Simulation summary

LiNa₃Cs₂F₆ (space group C2) | r²SCAN (remark: without LO-TO splitting) | highest optical phonon frequency at Γ 414 cm-1